Q: What does r²SCAN+D3(BJ) give for PdNiTe4 (P2/m, #10)?
A: The lowest q = 0 optical phonon frequency ν_opt (minus sign if imaginary) is 72.69 cm^-1.

Q: What does HSE06 hybrid DFT give for α-TiAu (sheared by +3.38% between the [110] and [001] axes)?
A: The lowest q = 0 optical phonon frequency ν_opt (minus sign if imaginary) is 103.7 cm^-1.

Task: estimate the r2SCAN meta-GGA result for rock-salt ZrN (under biaxial strain of -2.4% in the (111) plane).
Answer: lowest q = 0 optical phonon frequency ν_opt (minus sign if imaginary) 505.1 cm^-1

As measured, unstrained MgSe (rock salt, Fm-3m) has an electronic permittivity of 5.9 and a refractive index of 2.44 (at 589 nm).
Q: What does DFT (PBEsol) give for B1 MgSe (+3.6% strain along the [001] axis, no transverse cell relaxation)?
A: The lowest q = 0 optical phonon frequency ν_opt (minus sign if imaginary) is 118.3 cm^-1, the one-third of the trace of the high-frequency dielectric tensor is 6.669, the directionally averaged long-wavelength refractive index is 2.583 and the n_e − n_o is 0.024.

Q: What does r²SCAN+D3(BJ) give for K2AuAgS2 (C2/m, #12)?
A: The lowest q = 0 optical phonon frequency ν_opt (minus sign if imaginary) is 27.04 cm^-1, the one-third of the trace of the high-frequency dielectric tensor is 4.441 and the directionally averaged long-wavelength refractive index is 2.107.

Task: estimate the MACE-MPA-0 (machine-learned potential) result for CuZn2GaTe4 (I-42m, #121) (under biaxial strain of -0.8% in the (100) plane).
Answer: lowest q = 0 optical phonon frequency ν_opt (minus sign if imaginary) 54.49 cm^-1

Task: estimate the r²SCAN+D3(BJ) result for SbO2At (Cmcm, #63) (+2% (001) biaxial strain, out-of-plane dimension fixed).
Answer: lowest q = 0 optical phonon frequency ν_opt (minus sign if imaginary) -37.35 cm^-1

Task: estimate the DFT (PBEsol) result for ZrIrNiSi2 (I-4m2) (on the lattice of ZrCoNiSi2).
Answer: lowest q = 0 optical phonon frequency ν_opt (minus sign if imaginary) 160.4 cm^-1

Task: estimate the optPBE-vdW result for Pt2AuAl (P4/mmm, #123) (lattice parameters set to Pt2CuAl values).
Answer: lowest q = 0 optical phonon frequency ν_opt (minus sign if imaginary) 87.88 cm^-1

Task: estimate the r2SCAN meta-GGA result for ZnAl2GeN4 (Pm, #6).
Answer: lowest q = 0 optical phonon frequency ν_opt (minus sign if imaginary) 143.1 cm^-1

Task: estimate the r2SCAN meta-GGA result for Al3Ga2As5 (Imm2, #44).
Answer: lowest q = 0 optical phonon frequency ν_opt (minus sign if imaginary) 68.25 cm^-1

Q: What does DFT (PBEsol) give for Mo4AlGeC2 (P-6m2, #187)?
A: The lowest q = 0 optical phonon frequency ν_opt (minus sign if imaginary) is 76.55 cm^-1, the ρ_ph(300 K) in the ab plane is 24.11 μΩ cm, the c-axis electron-phonon resistivity at 300 K is 183.3 μΩ cm, the λ_e-ph is 0.795 and the average distance an electron travels between collisions at 300 K is 3.337 nm.

Q: What does DFT (PBEsol) give for Pb4CdSTe4 (R3m, #160)?
A: The lowest q = 0 optical phonon frequency ν_opt (minus sign if imaginary) is 33.17 cm^-1.

Task: estimate the r2SCAN meta-GGA result for Lu2Mn3NiGe4 (C222, #21) (remark: doubtful).
Answer: lowest q = 0 optical phonon frequency ν_opt (minus sign if imaginary) 74.58 cm^-1

Task: estimate the r2SCAN meta-GGA result for NaCuHgSnS4 (I-4, #82) (lattice parameters set to AgCuHgSnS4 values).
Answer: lowest q = 0 optical phonon frequency ν_opt (minus sign if imaginary) 35.42 cm^-1

Task: estimate the PET-OMat-S (machine-learned potential) result for NbMo2 (Cmme, #67).
Answer: lowest q = 0 optical phonon frequency ν_opt (minus sign if imaginary) 68.18 cm^-1